Simulation summary

Q: What does DFT (r2SCAN) give for cesium cadmium aluminum phosphide (CsCdAlP2) [C2/m]?
A: The formation energy is -0.50 eV/atom.

Q: What does DFT (LDA) give for tungsten chromium platinum carbide (WCr2PtC) [P4/mmm] (+1% equibiaxial strain in (001), other strain components zero)?
A: The net magnetic moment is 0.00 μB/atom.

Q: What does DFT-PBEsol give for intermetallic Pd2Ag [I4/mmm]?
A: The elastic Debye temperature is 296.8 K.

Q: What does DFT-PBEsol give for Au2ZnGeSe4 [Pmn2_1] (remark: doubtful: the gap is so narrow that the bands may be inverted)?
A: The hole mass (harmonic mean over directions) is 0.558 m_e.

Q: What does hybrid DFT (HSE06) give for Ga2SeS [P2/m] (+1% uniaxial strain along [010], other dimensions held)?
A: The calculated band gap is 2.22 eV.

Task: estimate the DFT (r2SCAN) result for intermetallic LaNbCo4 [F-43m].
Answer: volume 13.9 Å³/atom

Task: estimate the PET-OMat-S (machine-learned potential) result for intermetallic SnNi5 [P-62m].
Answer: shear modulus (Hill average) 57.16 GPa, Young's modulus (Hill average) 154.6 GPa, elastic constant C11 253.4 GPa, elastic constant C12 153.0 GPa, elastic constant C13 115.5 GPa and elastic constant C33 296.1 GPa

Task: estimate the PET-MAD-S 1.6+D3(BJ) (machine-learned potential) result for MgZn4Se4Te [Imm2] (-3.6% equibiaxial strain in (001), other strain components zero).
Answer: energy relative to the unstrained cell 26.53 meV/atom and mean in-plane stress, positive in tension -5.307 GPa

Q: What does DFT (r2SCAN) give for manganese niobium gallium carbide (MnNbGaC) [P-6m2]?
A: The elastic constant C13 is 93.18 GPa, the elastic constant C33 is 259.0 GPa, the elastic constant C44 is 117.1 GPa, the largest spin moment on one atom is 3.006 μB, the Poisson's ratio (Hill average) is 0.215 and the longitudinal speed of sound in a polycrystal is 6.288 km/s.

Task: estimate the r2SCAN+D3(BJ) result for C3H6N10O3 [P1] (at 6 GPa).
Answer: change in volume -15.82 %

Task: estimate the rVV10 result for cobalt gallium selenide (Co2Ga2Se5) [P-3m1] (remark: doubtful).
Answer: density of states within about 0.2 eV of the Fermi level 0.277 states/eV per atom

Task: estimate the HSE06+D3(BJ) result for tetragonal BiOI [P4/nmm].
Answer: calculated band gap 2.24 eV
Measurements on it find a band gap of 1.76 eV.

Q: What does hybrid DFT (HSE06) give for potassium manganese chloride (K3MnCl5) [I4/mcm]?
A: The elastic constant C44 is 8.88 GPa, the largest spin moment on one atom is 4.457 μB, the Poisson's ratio (Hill average) is 0.280, the longitudinal speed of sound in a polycrystal is 3.241 km/s, the transverse speed of sound in a polycrystal is 1.793 km/s and the elastic Debye temperature is 192.3 K.

Q: What does DFT-PBEsol give for Zn5OTe4 [I-4]?
A: The onset of strong absorption (10 per μm) is 1.819 eV, the reflectance at 589 nm is 34.87 %, the refractive index at 589 nm is 3.538, the extinction coefficient at 589 nm is 1.065, the refractive index at 193 nm is 1.523 and the extinction coefficient at 193 nm is 2.282.

Q: What does DFT-PBEsol give for intermetallic VIr4Fe3 [I4/mmm] (remark: not the ground state; doubtful: it relaxed to a cell whose proportions differ from the given one's by over 8%)?
A: The transverse speed of sound in a polycrystal is 3.220 km/s and the elastic Debye temperature is 455.8 K.

Q: What does GLLB-SC give for ScGe2BiTe5 [P3m1]?
A: The calculated band gap is 1.12 eV.

Q: What does DFT-PBEsol give for InAlSe2 [I-42d] (at 1 GPa)?
A: The hole mass (harmonic mean over directions) is 0.414 m_e.

Task: estimate the PET-OMAD-S (machine-learned potential) result for La4NiO8 [Cmmm].
Answer: volume 13.7 Å³/atom

Task: estimate the DFT-PBEsol result for intermetallic AgFeIr2 [Fm-3m].
Answer: formation energy 0.45 eV/atom

Q: What does hybrid DFT (HSE06) give for Sc4TiTe3 [Pm-3m]?
A: The calculated band gap is 0.00 eV.

Task: estimate the vdW-DF-C09 result for Sc4CSeS2 [Cmme].
Answer: density of states within about 0.4 eV of the Fermi level 0.367 states/eV per atom

Task: estimate the rev-vdW-DF2 result for hafnium tin platinum sulfide (HfSnPt2S8) [C2/m].
Answer: volume 20.4 Å³/atom

Task: estimate the DFT (LDA) result for intermetallic BaMgAgGa [R3m] (uniaxial [0001] strain of +2.4%).
Answer: density of states within about 0.2 eV of the Fermi level 0.643 states/eV per atom and mean Fermi velocity 3.708 10⁵ m/s

Q: What does DFT-PBEsol give for wurtzite ZnO [P63mc] (+1.2% biaxial strain in the (10-10) plane)?
A: The hole mass (harmonic mean over directions) is 0.414 m_e, the energy relative to the unstrained cell is 1.470 meV/atom and the mean in-plane stress, positive in tension is 2.205 GPa.
Experimentally, unstrained ZnO (wurtzite, P63mc) has a hole mass of 0.59 m_e (single value).

Task: estimate the SevenNet-l3i5 (machine-learned potential) result for strontium copper selenide (SrCuSe2) [Cmcm] (+1.2% (001) biaxial strain).
Answer: energy relative to the unstrained cell 1.573 meV/atom and mean in-plane stress, positive in tension 0.755 GPa

Task: estimate the DFT-PBEsol result for SrMoFeP2 [I-4m2] (remark: without LO-TO splitting).
Answer: highest zone-center phonon frequency 407 cm-1

Task: estimate the DFT (r2SCAN) result for zirconium bismuth antimonide (Zr3Bi2Sb) [Cmcm].
Answer: density of states within about 0.4 eV of the Fermi level 0.563 states/eV per atom

Task: estimate the DFT (r2SCAN) result for Ti2Ru8Zn3InGa2 [I4/mmm].
Answer: density of states within about 0.4 eV of the Fermi level 0.967 states/eV per atom

Task: estimate the hybrid DFT (HSE06) result for stannite Cu2ZnGeS4 [I-42m].
Answer: calculated smallest direct gap 1.767 eV and median energy of the optical transitions 6.861 eV
When it is measured, the band gap is 2.25 eV (stannite, 300 K, direct).

Task: estimate the WC result for intermetallic MnFe5PtCo [Amm2] (7.5 GPa).
Answer: density of states within about 0.2 eV of the Fermi level 0.936 states/eV per atom, spin polarisation near the Fermi level 10.17 % and largest spin moment on one atom 2.593 μB

Task: estimate the DFT (r2SCAN) result for intermetallic Cu12InSn2 [I4/m].
Answer: formation energy 0.03 eV/atom

Q: What does DFT (r2SCAN) give for VNiSi [Pnma]?
A: The density of states within about 0.4 eV of the Fermi level is 0.724 states/eV per atom.